Computed values

Q: What does r2SCAN+D3(BJ) give for As$_\text{Bi}$ in Sr$_3$Bi$_2$Se$_6$ (R-3m) (site fraction 1/6)?
A: The a-axis length is 4.276 Å, the c is 61.40 Å, the average of the 6 shortest interatomic distances from the doping site is 2.898 Å and the volumetric strain based on volume per atom is -0.942 %.

Task: estimate the r2SCAN+rVV10 result for Br$_\text{S}$ (site 4 of 4) in ZrMoS$_4$ (P-3m1) (site fraction 1/32).
Answer: a-axis length 3.377 Å, c 24.75 Å, average of the 3 shortest interatomic distances from the doping site 2.641 Å and volumetric strain based on volume per atom 0.658 %